First-principles data

formula, space group, method, ΔHf [eV/atom]
Cs2TiTe2S, "C2/m, No. 12", r²SCAN+rVV10, -1.30